First-principles data

formula  symmetry  theory  remark  formation energy [eV per atom]
MnAuCs$_2$Br$_6$  No. 139  r2SCAN+rVV10  doubtful: it includes the strain energy of another functional's geometry  -1.5
ordered ZrS$_{0.5}$Se$_{1.5}$  No. 2  r2SCAN+D3(BJ)  doubtful: it includes the strain energy of another functional's geometry  -1.7
ordered Sn$_{0.1875}$Si$_{0.3125}$Ge$_{0.5}$  No. 160  MACE-MPA-0 (machine-learned potential)  -  0.1
SnCu$_2$SeTe$_2$  No. 36  DFT (r2SCAN)  -  -0.2
AlSc$_2$B$_3$N$_6$  No. 157  DFT-PBEsol  -  -0.9
Nb$_3$C  No. 59  DFT (r2SCAN)  -  -0.4
V$_2$KBr$_2$Cl$_4$  No. 5  SevenNet-0 (machine-learned potential)  -  -1.4
Ba3Ag5  Cmcm  DFT (r2SCAN)  doubtful: it includes the strain energy of another functional's geometry  -0.3
ordered Sr$_{0.5}$Ca$_{0.5}$TiO$_3$  No. 121  BEEF-vdW  doubtful: it includes the strain energy of another functional's geometry  -3.2
BiLaMgBaO$_5$  No. 44  hybrid DFT (HSE06)  -  -2.5
ScPd2Ga  Fm-3m  hybrid DFT (HSE06)  doubtful: it includes the strain energy of another functional's geometry  -1.0
CuAg3Cd2Si2Te8  C2  hybrid DFT (HSE06)  -  -0.3
Al$_2$ZnSe$_4$  No. 227  DFT (r2SCAN)  -  -0.9
Cu5NiSe8  F-43m  PET-OMat-S (machine-learned potential)  -  -0.1
ordered RbPt$_2$Se$_{0.5}$S$_{2.5}$  No. 8  DFT (LDA)  doubtful: it includes the strain energy of another functional's geometry  -0.8
RbICl  No. 2  DFT-PBEsol  -  -1.4
Al$_2$Fe$_5$  No. 166  hybrid DFT (HSE06)  doubtful: it includes the strain energy of another functional's geometry  -0.1
CaLu2O4  Cmcm  DFT-PBEsol  -  -3.4
TiNi6Ge6  P6/mmm  DFT (LDA)  doubtful: it includes the strain energy of another functional's geometry  -0.3
ordered ZnSe$_{0.5}$Te$_{0.5}$  No. 121  DFT-PBEsol  -  -0.5
Sr$_5$BaN$_3$H$_3$  No. 157  DFT (r2SCAN)  -  -0.7
Pt$_8$Mo$_2$VNb  No. 69  PET-OMat-S (machine-learned potential)  -  -0.5
HgZrS$_2$  No. 166  PET-MAD-S 1.6 (machine-learned potential)  -  -1.3
ZnNbSc$_2$  No. 123  rVV10  doubtful: it includes the strain energy of another functional's geometry  -0.1